Simulation summary

cubic perovskite thallium manganese trichloride, transition: Néel by r2SCAN+U fit to orders, mean field -> mean-field T_N from exchange constants fitted to magnetic orderings 152 K